{"compound": "one H2O molecule on free-standing monolayer 1H-MoS2 with two S vacancies, one in each face and as close as they can be", "system": "in its physisorption well", "method": "HSE06-D3(BJ) on r2SCAN+rVV10 geometries", "remark": "the molecule can also react with the sheet", "theoretical Γ–Γ electronic gap with 79 membrane atoms per supercell [eV]": 1.69}
{"compound": "reaction MoO2(acac)2* + O* → MoO2(acac)* + CH3C(O)2CHC(CH3)O* on Mo(110)", "system": "acac: acetylacetonate", "method": "harmonic transition-state theory on optB88-vdW//rev-vdW-DF2", "remark": "the same calculation in rev-vdW-DF2 missed its lab check on barriers; the saddle has no imaginary mode on a rigid slab", "log₁₀(k1/s⁻¹), forward step, per site with θ = 1 for each adsorbed reactant, T = 200 °C": -5.2, "log₁₀(k1/s⁻¹), forward step, per site with θ = 1 for each adsorbed reactant, T = 300 °C": -2.1, "log₁₀(k1/s⁻¹), forward step, per site with θ = 1 for each adsorbed reactant, T = 400 °C": 0.0, "log10 of the backward rate constant in site⁻¹ s⁻¹ at 300 °C and unit coverages": 0.4}
{"compound": "N_O in amorphous In-Ga oxide (In:Ga = 1:2)", "system": "O site, original bond lengths 1.78 Å (Ga), 2.05 Å (In), 2.12 Å (In)", "method": "HSE06", "remark": "a learned potential made the glass; not checked against measurements, and a related check on crystals missed; a single hole may be bound too weakly; one site in one model", "(0/-) thermodynamic transition level below the conduction band edge [eV]": 0.40, "(0/-) thermodynamic transition level above the valence band edge [eV]": 2.41}
{"compound": "Sb(SiMe3)3 adsorbed on bare Cu(111)", "system": "non-dissociative adsorption, θ = 0.67 nm⁻²", "method": "vdW-DF2", "remark": "the same calculation in r2SCAN+rVV10 missed its lab check", "adsorption energy E_ads (negative = exothermic) [eV]": -1.23}
{"compound": "amorphous multicomponent oxide with In, Ga and Zn cations in a mole ratio of 1:4:1", "system": "O atom (bonded to 3 Ga; 3.43 Å from the defect) at interstitial H (charge -1; as H on metal; nearest metals Zn at 1.6 Å, Ga at 1.8 Å, Ga at 2.7 Å, Ga at 3.4 Å and Ga at 3.4 Å)", "method": "r2SCAN", "remark": "such values missed their lab check; a learned potential made the glass; usually not the lowest form at this charge", "¹⁷O quadrupole coupling constant (C_Q) [MHz]": 6.83, "η (EFG)": 0.06}
{"compound": "gaseous Si(NMe2)2(OiPr)", "system": "name: bis(dimethylamido)(isopropoxo)silicon", "method": "PBE0-D3(BJ)//ωB97X-D3(BJ)", "remark": "not checked against measurements", "VIE [eV]": 6.70, "IE_ad [eV]": 5.25, "electron affinity at the fixed neutral geometry [eV]": 0.20, "adiabatic electron affinity EA_ad [eV]": 1.04, "vertical detachment energy of the anion [eV]": 1.68}
{"compound": "asymmetric CSL boundary of fcc Rh with an O interstitial, Σ75, 52.2°, (3 -4 0)/(2 -11 10)", "system": "MLIP stability rank 20/164 (rank 1 most stable), solute coverage 0.92 atoms/nm²", "method": "r2SCAN", "remark": "the solute changed the boundary's structure", "minimum O-Rh distance [Å]": 2.00, "net atomic charge of the O solute from Bader analysis [e]": -0.87, "V_Voronoi(O solute) [Å³]": 12.0}
{"compound": "pristine rutile SnO2(110)", "system": "reaction Sn(OCH3)* + CH3OH(g) → Sn(OCH3)2* + H* (on O) at a top Sn atom (originally bonded to 5 O), lateral cell area of 1.29 nm²", "method": "HSE06-D3(BJ)//r2SCAN+rVV10", "remark": "not checked against measurements; a state may be metastable; sensitive to the slab's thickness", "reaction energy of the ligand's uptake [eV]": 0.21}
{"compound": "elemental silicon (Si)", "system": "substitutional Mn, charge -2, spin 5/2, about Td symmetry, nucleus: Si with 3 Si at 2.33 Å and 1 Mn at 2.43 Å, 2.43 Å from the atom with the most spin, mean of 4 alike", "method": "r2SCAN on HSE06 geometries", "local spin population from Voronoi analysis [electrons]": 0.042}
{"compound": "a-InGaZnO4 at a low density of 4.75 g/cm³", "system": "Zn atom (bonded to 4 O at 1.89 to 2.21 Å), quenched, defect-free, sample ID 1", "method": "r2SCAN with semicore states", "remark": "such values missed their lab check; a learned potential made the glass; the sign means little, as η is near 1", "⁶⁷Zn NQCC (C_Q) [MHz]": 28.8}
{"compound": "gas-phase reaction AlH2Cp → AlH2 + Cp", "method": "r2SCAN-D4//PBE0-D3(BJ)", "remark": "not checked against measurements", "reaction enthalpy at 298 K [kJ mol⁻¹]": 323.0}
{"compound": "C", "space_group": "Fd-3m", "system": "Mg on C's site, charge +1, 3 unpaired electrons", "method": "HSE06", "remark": "from a small supercell, whose images affect the defect strongly", "minimum principal value of the onsite force-constant tensor Φii of the magnesium atom [eV/Å²]": 23.8, "middle eigenvalue of the on-site force-constant matrix of Mg [eV/Å²]": 24.4, "Mg self-force constant along the stiffest principal axis [eV/Å²]": 24.4}
{"compound": "(11-22) symmetric tilt boundary about the [1-100] axis in hexagonal close-packed Re", "method": "PBEsol", "remark": "the same calculation in r2SCAN missed its lab check", "grain boundary formation energy [J/m²]": 0.634}
{"compound": "clean Co(0001)", "system": "reacted NF3 (split into N (on Co) and 3 × F (on Co)), 1.19 nm⁻² coverage", "method": "r2SCAN on r2SCAN+rVV10 geometries", "remark": "other products may be lower", "Φ (with adsorbate) [eV]": 5.52}
{"compound": "gaseous C6F12O", "system": "name: perfluoro(2-methyl-3-pentanone)", "method": "PBE0-D3(BJ)//ωB97X-D3(BJ)", "remark": "this method's mean absolute error is over its lab check's limit", "adiabatic electron affinity EA_ad [eV]": 1.76}
{"compound": "hydroxylated (-111) surface of monoclinic HfO2 with 2.3 terminal and 2.3 bridging OH groups per nm²", "system": "surface Hf atom (bonded to 6 O, and to N of the adsorbate; 1.9 Å below the adsorbate-free surface's top heavy atom) beside the adsorbed product of the step OH* + aniline → NHPh* + H2O, 0.76 nm⁻² coverage", "method": "PBEsol ΔSCF on r2SCAN+rVV10 geometries", "remark": "its lab check passed, but had no case like this; the product may have lower forms; less sure for a transition metal in a compound", "Hf 4f7/2 chemical shift referenced to the substrate's own Hf 4f7/2 line [eV]": -0.30}
{"compound": "gas-phase reaction Zn(acac)2(NMe3) → Zn(acac)2 + NMe3", "system": "acac: acetylacetonato", "method": "ωB97M(2)//PBE0-D3(BJ)", "remark": "not checked against measurements", "enthalpy of bond dissociation at 298 K [kJ mol⁻¹]": 53.3}
{"compound": "amorphous Si3N4 with 4.3 NH2 and 4.3 NH per nm²", "system": "RuO4 adsorbed on a full inhibitor layer of hexafluoroacetylacetone (enol) (bound by Hhfac + NH2* → C5HO2F6* + NH3; 1.7 per nm²), 1.16 nm² cell", "method": "r2SCAN+rVV10", "remark": "not checked against measurements; one patch of a glass that a learned potential made; the slab has a lower form", "E_ads of the molecule (negative = bound) [eV]": -0.49}
{"compound": "HfCl4/cubic TaN(100) adsorption system (bare surface, distorted)", "system": "non-dissociative adsorption, θ = 0.65 nm⁻²", "method": "r2SCAN+rVV10", "remark": "the thin slab distorts; the surface is metastable, as it has a lower form", "minimum Cl-Ta distance between adsorbate Cl and surface Ta [Å]": 2.53, "minimum Hf-N distance between adsorbate Hf and surface N [Å]": 2.07, "largest Hf-Cl bond length change, adsorbed minus free molecule [Å]": 0.211}
{"compound": "Pt_2 cluster on 1L-WS2", "system": "most favorable adsorption geometry found, cluster unreacted with the surface", "method": "PBEsol", "remark": "the same calculation in r2SCAN+rVV10 missed its lab check; the program warned about an electronic state", "Eb/n relative to isolated gas-phase atoms (positive = bound) [eV]": 3.48}
{"compound": "atomic N adsorbed on Al/Co-terminated CoAl(110)", "method": "rev-vdW-DF2", "nearest surface Co distance from adsorbate N [Å]": 1.76, "nearest surface Al distance from adsorbate N [Å]": 2.02}
{"compound": "LuAl", "space_group": "Pbcm", "system": "after r2SCAN structural relaxation, unit cell with c < a < b", "method": "HSE06", "G/A (ballistic) across (001) [×10¹⁵ S/m²]": 0.396, "G/A (ballistic) across (100) [×10¹⁵ S/m²]": 0.236, "G/A (ballistic) across (010) [×10¹⁵ S/m²]": 0.273, "G/A (ballistic) across (110) [×10¹⁵ S/m²]": 0.256, "G/A (ballistic) across (101) [×10¹⁵ S/m²]": 0.333, "G/A (ballistic) across (011) [×10¹⁵ S/m²]": 0.369}
{"compound": "gaseous SnF4(NHMe2)", "system": "name: (dimethylamine)tetrafluorotin", "method": "binary-encounter-Bethe (BEB) theory on Hartree-Fock orbitals with an ωB97M-V threshold", "remark": "not checked against measurements", "total electron-impact ionization cross section at 12 eV [Å²]": 0.00800, "total electron-impact ionization cross section at 15 eV [Å²]": 0.219, "total electron-impact ionization cross section at 20 eV [Å²]": 1.88, "total electron-impact ionization cross section at 30 eV [Å²]": 6.23, "total electron-impact ionization cross section at 50 eV [Å²]": 10.8, "total electron-impact ionization cross section at 70 eV [Å²]": 12.6}
{"compound": "amorphous Al2O3 with 7.2 OH per nm²", "system": "C atom (bonded to 2 O and C) of intact adsorbed EtCOOH, coverage 0.90 per nm²", "method": "PBEsol ΔSCF on r2SCAN+rVV10 geometries", "remark": "not checked against measurements; one small patch, and a learned potential made the glass; the surface is metastable, as it has a lower form; less sure, as electrons probably drifted into a level that the hole pulls down", "core-level C 1s binding-energy shift (relative to C bonded to 2 O and C in gaseous EtCOOH) [eV]": -0.15}
{"compound": "gas-phase dissociative electron attachment e⁻ + WCp(NO) → WCp⁻ + NO", "method": "PBE0-D3(BJ)//ωB97X-D3(BJ)", "remark": "not checked against measurements; a ground state's spin is unsure", "thermodynamic threshold energy at 0 K [eV]": 3.25}
{"compound": "O vacancy with added N near the amorphous Al2O3/amorphous InGaZn4O7 interface", "system": "5.2 Å into the a-Al2O3 from interface 1", "method": "HSE06", "remark": "one site in one model; not checked against measurements", "binding energy Eb referenced to an isolated N atom, positive for a bound state, with the defect charge unchanged at 0 [eV]": 6.39}
{"compound": "one Sn atom on free-standing monolayer 1H-WS2 with O in place of one S of the upper face", "method": "RPBE on r2SCAN+rVV10 geometries", "remark": "the same calculation in r2SCAN+rVV10 missed its lab check", "adsorption energy at the most stable site, relative to the isolated atom (positive = bound) [eV]": 0.33, "saddle-point energy for passing through, measured from the free-atom limit [eV]": 6.60, "energy of the most strongly bound site measured from the adatom state on the pristine sheet [eV]": 0.14, "energy of the penetration transition state referenced to the adatom on the pristine sheet [eV]": 7.07}
{"compound": "WO3 (amorphous, OH: 4.1 nm⁻², W native oxide model) vs SiO2 (amorphous, OH: 4.1 nm⁻²)", "system": "initial uptake of MoCl5 after the inhibitor (dimethylamino)trimethylsilane (100 Pa; a layer with a one-molecule gap in each cell wherever it stays), P_prec = 10 Pa", "method": "transition-state theory on rev-vdW-DF2//r2SCAN+rVV10 (no better than guessing on published processes)", "remark": "this method missed its lab check on sticking probabilities; first steps on ideal surfaces, not a film's selectivity; one patch of a glass that a learned potential made; the limits are for a further step that takes 1 s or no time; the slab has a lower form; this approach missed its lab check on selectivity; uptake on oxidised W is rough", "lower bound on log₁₀(r_W,ox/r_SiO2) for oxidized W at 250 °C": -2.5, "upper limit of the base-10 logarithm of the uptake rate on oxidised tungsten relative to SiO2 at 250 °C": 6.8}
{"compound": "intermediate in the gas-phase protonolysis reaction IrF6 + HI → IrF5I + HF", "system": "quartet, whose only reacting bonds are the old Ir-F and the new H-F", "method": "PW6B95-D3(BJ)//ωB97X-D3(BJ)", "remark": "not checked against measurements; strong spin-orbit coupling is left out", "ΔH(298 K) relative to separated reactants [kJ mol⁻¹]": -54.8}
{"compound": "CH3CH(CH3)OH(ad) → CH3CH(CH3)O(ad) + H(ad) on EtCp/Ru(0001) (EtCp precoverage 1.9 × 10¹⁴ cm⁻²)", "system": "simulation cell of 1.59 nm² in the surface plane", "method": "harmonic transition-state theory on r2SCAN+rVV10//rev-vdW-DF2", "remark": "the same calculation in rev-vdW-DF2 missed its lab check on clean surfaces' barriers; may be too fast, as any rise to the separated fragments isn't counted", "log10(k1/s⁻¹), forward step, T = 200 °C": 9.4, "log10(k1/s⁻¹), forward step, T = 300 °C": 10.0, "log10(k1/s⁻¹), forward step, T = 400 °C": 10.4}
{"compound": "glassy In2O3", "system": "In atom (bonded to 6 O at 2.07 to 2.37 Å), quenched, defect-free, sample ID 2", "method": "LAK on r2SCAN geometries", "remark": "such values missed their lab check, which had only other elements; a learned potential made the glass", "¹¹⁵In quadrupolar coupling constant C_Q [MHz]": 122}
{"compound": "gallium(III) nitride (GaN)", "system": "interstitial Cr, Δμi = 0 for all elements, relative to the elemental phases", "method": "HSE06", "remark": "a lower state may be missing; a hybrid suits this metal reservoir poorly; not checked against measurements", "defect formation energy E^f for a mid-gap Fermi level [eV]": 4.38, "q minimizing the formation energy E_f(q) at EF = Eg/2 above the VBM [e]": 2, "E_form at the VBM (q = +3) [eV]": -0.20, "E_form at the VBM (q = +2) [eV]": 1.16, "E_form at the VBM (q = +1) [eV]": 3.59, "E_form at the VBM (q = 0) [eV]": 6.62}